DFT results

| formula | space group | system | functional | remark | result |
|---|---|---|---|---|---|
| monoclinic Mg5HfAu6 | C2/m, #12 | - | HSE | doubtful: it includes the strain energy of another functional's geometry | ΔHf -0.56 eV per atom |
| Co6Ga5Al | Cmmm | neutral Co vacancy (next to 1 Al and 7 Ga), 36-atom cell, from the pure elements | r²SCAN | - | formation energy 0.13 eV |
| Sc2Ir3Zn | P-3m1 | (11-20) surface, 13.3 Å film | r2SCAN+SOC | - | E_vac − EF 4.38 eV |
| rhombohedral Mg3Zr2 | R-3m, #166 | - | SevenNet-0 (machine-learned potential) | - | ΔHf 0.05 eV per atom |
| tetragonal Ru2CoNi2Al5 | P4/mmm, #123 | - | HSE | doubtful | density of states within about 0.2 eV of the Fermi energy 0.277 states/eV per atom |
| orthorhombic ScNiGe | Pnma, #62 | - | SCAN+rVV10 | - | density of states within about 0.4 eV of the Fermi energy 0.457 states/eV per atom |
| Ni2AgAl3 | P4/mmm | (110) surface, 10.2 Å film | GGA-PBEsol | - | E_vac − EF 4.72 eV |
| orthorhombic NbWS3Te | Pmm2, #25 | Fe at the W position (Fe_W) (6-fold site), 25% Fe doping | r2SCAN+rVV10 | - | unit cell dimension a 3.340 Å; cell length b 12.92 Å; unit-cell parameter c 5.758 Å; mean dopant-site bond length (CN = 6) 2.362 Å; ΔV_atom/V_atom -0.595 % |
| tetragonal SrAuZn2Sn | I4mm, #107 | - | MS1 | - | density of states within about 0.4 eV of the Fermi energy 0.360 states/eV per atom |
| trigonal Sn2GeSe3(11-20) surface | P3m1, #156 | 8.2-Å-thick slab | WC | - | electron affinity χ 3.95 eV |
| Ge2As2Te5 | P-3m1 | - | HSE | - | computed largest spacing between adjacent energy levels near the Fermi level 0.517 eV; computed occupied-unoccupied gap 0.517 eV |
| rhombohedral Sr2TlInI6 | R3, #146 | neutral I self-interstitial (I_i), 30-atom simulation cell | HSE | - | computed largest spacing between adjacent energy levels near the Fermi level 2.412 eV; computed occupied-unoccupied gap 0.671 eV; total spin moment ms of the cell 1 μ_B; max. atomic spin moment ms 0.332 μ_B |